First-principles data

CdHgZn2Te2Se2 in Cm, no. 8 was studied in r2SCAN, where its electron effective mass m* equals 0.07 m_0.

Within r2SCAN, CaSiAs2 in I-42d is found to have an electron effective mass m* of 0.46 m_0.

CdZnSi2As4 in I-4, no. 82 was studied in WC, where its electron effective mass m* equals 0.06 m_0.

Within HLE17, copper mercury aluminum sulfide (CuHg2AlS4) in I-42m, no. 121 is found to have an electron effective mass m* of 0.18 m_0.

AgIn2Ga3S4Se4 in P2, no. 3 was studied in r2SCAN, where its electron effective mass m* equals 0.19 m_0.

Within r2SCAN, Al2BAs2Sb in Imm2 is found to have an electron effective mass m* of 0.26 m_0.

Within PBEsol, Cd3Mg5S6Se2 in P3m1, no. 156 is found to have an electron effective mass m* of 0.20 m_0.

Within r²SCAN+D3(BJ), silver(I) cyanide in P6mm, no. 183 is found to have an electron effective mass m* of 0.35 m_0.